DFT results

Within r2SCAN meta-GGA, Mo₄Ta₅ (P3̄m1) is found to have a product of resistivity and electron mean free path along the least favourable axis of 8.97 ×10⁻¹⁶ Ω m².
In₉Mg₂Ca (P4/mmm) was studied in r2SCAN meta-GGA, where its product of resistivity and electron mean free path along the least favourable axis equals 12.6 ×10⁻¹⁶ Ω m².
Within r2SCAN meta-GGA, AlMgBaGe₂ (I4̄m2) is found to have a product of resistivity and electron mean free path along the least favourable axis of 33.2 ×10⁻¹⁶ Ω m².
Within r²SCAN+rVV10, VRaSeS₂ (Amm2) is found to have a product of resistivity and electron mean free path along the least favourable axis of 208 ×10⁻¹⁶ Ω m² and a current spin polarisation P of 95 %.
Within r2SCAN meta-GGA, MnCrYSi₂ (I4̄m2) is found to have a product of resistivity and electron mean free path along the least favourable axis of 34.2 ×10⁻¹⁶ Ω m² and a current spin polarisation P of 30 %.
MnZr₃Sc₃Te₂ (P6̄2m) was studied in r2SCAN meta-GGA, where its product of resistivity and electron mean free path along the least favourable axis equals 111 ×10⁻¹⁶ Ω m².
Nb₇B₄C₄ (Immm) was studied in r2SCAN meta-GGA, where its product of resistivity and electron mean free path along the least favourable axis equals 61.7 ×10⁻¹⁶ Ω m².
IrRhLa₆ (P3̄1c) was studied in r2SCAN meta-GGA, where its product of resistivity and electron mean free path along the least favourable axis equals 35.8 ×10⁻¹⁶ Ω m².
Bi₄Zn₂Ba₃ (C2/m) was studied in r²SCAN+rVV10, where its product of resistivity and electron mean free path along the least favourable axis equals 564 ×10⁻¹⁶ Ω m².
Within r2SCAN meta-GGA, SnCuP (P6̄m2) is found to have a product of resistivity and electron mean free path along the least favourable axis of 27.0 ×10⁻¹⁶ Ω m².
Within r2SCAN meta-GGA, AgPtScY (P4mm) is found to have a product of resistivity and electron mean free path along the least favourable axis of 10.6 ×10⁻¹⁶ Ω m².
Within r²SCAN+rVV10, BiSnAu₂ (Pmmn) is found to have a product of resistivity and electron mean free path along the least favourable axis of 13.5 ×10⁻¹⁶ Ω m².
AgSc₅ (Cm) was studied in r2SCAN meta-GGA, where its product of resistivity and electron mean free path along the least favourable axis equals 117 ×10⁻¹⁶ Ω m².
Within r2SCAN meta-GGA, Ga₅CoMg (P4/mmm) is found to have a product of resistivity and electron mean free path along the least favourable axis of 13.0 ×10⁻¹⁶ Ω m².
HoRh3B2 (P6/mmm) was studied in r2SCAN meta-GGA, where its product of resistivity and electron mean free path along the least favourable axis equals 28.7 ×10⁻¹⁶ Ω m².
Ni₆Ca₃Sb₅ (Pmmn) was studied in r2SCAN meta-GGA, where its product of resistivity and electron mean free path along the least favourable axis equals 42.6 ×10⁻¹⁶ Ω m².
RhMgCa₂Sr (P4/mmm) was studied in r2SCAN meta-GGA, where its product of resistivity and electron mean free path along the least favourable axis equals 26.0 ×10⁻¹⁶ Ω m² and its current spin polarisation P equals -11 %.
Within r2SCAN meta-GGA, Mg2In8Al (P4/mmm) is found to have a product of resistivity and electron mean free path along the least favourable axis of 12.0 ×10⁻¹⁶ Ω m².
Within r2SCAN meta-GGA, TiRuRh6 (P4/mmm) is found to have a product of resistivity and electron mean free path along the least favourable axis of 7.96 ×10⁻¹⁶ Ω m² and a current spin polarisation P of 15 %.
ordered Zr₀.₅Ti₀.₅Zn₂ (Pmmm) was studied in r2SCAN meta-GGA, where its product of resistivity and electron mean free path along the least favourable axis equals 38.8 ×10⁻¹⁶ Ω m².
Within r2SCAN meta-GGA, InPt₂Mg₄Si (P6̄m2) is found to have a product of resistivity and electron mean free path along the least favourable axis of 219 ×10⁻¹⁶ Ω m².
Nb₂Y₂Ge₂C (I4/mmm) was studied in r2SCAN meta-GGA, where its product of resistivity and electron mean free path along the least favourable axis equals 24.7 ×10⁻¹⁶ Ω m² and its current spin polarisation P equals 7 %.
SnAuBaTe₃ (P2₁/m) was studied in r²SCAN+rVV10, where its product of resistivity and electron mean free path along the least favourable axis equals 110 ×10⁻¹⁶ Ω m².
Ga₂LaGe (P4/mmm) was studied in r2SCAN meta-GGA, where its product of resistivity and electron mean free path along the least favourable axis equals 11.1 ×10⁻¹⁶ Ω m².